Simulation summary

According to optB88-vdW, SbAt3 (R-3) has a calculated band gap of 1.5 eV. According to hybrid DFT (HSE06), the (010) surface of MnZnF4 (P21/c) (7.2 Å film) (remark: not the ground state) has a calculated band gap of 4.1 eV. At the hybrid DFT (HSE06) level, ordered Mg0.2Hg0.8S0.8Te0.2 (I-4m2) shows a calculated band gap of 0.4 eV. According to hybrid DFT (HSE06), the (010) facet of ordered Mg0.5Zn0.5Te (Pna2_1) (slab thickness = 4.4 Å) has a calculated band gap of 3.7 eV. According to DFT (r2SCAN), a (100) surface slab of YHfSb (slab thickness of about 8 Å, indexed in the ordered cell, Y atoms nearest the surface replaced with Lu) has a calculated band gap of 0.0 eV. According to DFT-PBEsol, Zr2GaB (R-3m) has a calculated band gap of 0.0 eV. According to DFT (LDA), MoRuAl (I4mm) has a calculated band gap of 0.0 eV. At the hybrid DFT (HSE06) level, Zr2Ru3NiGe3 (Amm2) shows a calculated band gap of 0.0 eV. At the hybrid DFT (HSE06) level, the (11-20) surface of Ru5Co3 (P3m1) (4.0 Å film) shows a calculated band gap of 0.0 eV. At the HSEsol level, the (001) facet of potassium manganese fluoride (KMnF3) (P2_1/m) (slab thickness = 8.8 Å) (remark: not the ground state) shows a calculated band gap of 3.7 eV. According to DFT (r2SCAN), a two-dimensional (2D) nanosheet of NbMo2Se4Te2 (Cm) (2 monolayers) has a calculated band gap of 0.0 eV. At the hybrid DFT (HSE06) level, ordered In0.25Al0.25Ga0.5As0.5P0.5 (Pm) shows a calculated band gap of 1.8 eV. At the hybrid DFT (HSE06) level, BaSr2In (P4mm) shows a calculated band gap of 0.0 eV. At the HSEsol level, the (010) surface of AgCuNiSn (Ama2) (13.4 Å film) shows a calculated band gap of 0.0 eV. According to hybrid DFT (HSE06), the (100) facet of CdSn4Se5 (I4/mmm) (slab thickness = 8.4 Å) has a calculated band gap of 1.4 eV. According to HSEsol, Nb3TaC3 (Cmcm) has a calculated band gap of 0.0 eV. At the hybrid DFT (HSE06) level, the (010) surface of WAg (Cmme) (8.9 Å film) shows a calculated band gap of 0.0 eV. At the r²SCAN+rVV10 level, the (10-11) facet of Fe4Co3 (R-3m) (slab thickness = 10.1 Å) shows a calculated band gap of 0.0 eV. According to r²SCAN+SOC, the (10-10) facet of BaPt2In (P6_3/mmc) (slab thickness = 12.0 Å) has a calculated band gap of 0.0 eV. At the HISS level, the (101) facet of Cr8Rh (I4/mmm) (slab thickness = 5.4 Å) shows a calculated band gap of 0.0 eV. According to hybrid DFT (HSE06), Ta5Ru3 (P4/mmm) has a calculated band gap of 0.0 eV. At the optB88-vdW level, the (110) facet of Sc3RhGa2 (P4/mmm) (slab thickness = 9.3 Å) shows a calculated band gap of 0.0 eV. At the hybrid DFT (HSE06) level, ordered Ta0.5Nb1.5C (Pmn2_1) shows a calculated band gap of 0.0 eV. According to DFT-PBEsol, NaLiSeO4 (I-4) has a calculated band gap of 4.0 eV. According to HLE17, ordered Ni5Al0.5Ga0.5As (I4/mmm) has a calculated band gap of 0.0 eV. According to HISS, Rh3CuZn2 (Cmmm) has a calculated band gap of 0.0 eV. According to hybrid DFT (HSE06), the (111) facet of L12 TaRh3 (Pm-3m) (slab thickness = 11.1 Å) has a calculated band gap of 0.0 eV. At the HSEsol level, a (101) film of V8Pt (about 11 Å thick ({310} on the underlying cubic axes)) shows a calculated band gap of 0.0 eV. According to hybrid DFT (HSE06), a (110) film of CaLaZnIn (about 8 Å thick) has a calculated band gap of 0.0 eV. At the DFT-PBEsol level, the (100) surface of BaPt4Al4 (I4/m) (8.7 Å film) shows a calculated band gap of 0.0 eV. At the hybrid DFT (HSE06) level, Mg4Zr5 (I4/mmm) shows a calculated band gap of 0.0 eV. According to HSEsol, YNi2Ge (P6_3/mmc) has a calculated band gap of 0.0 eV.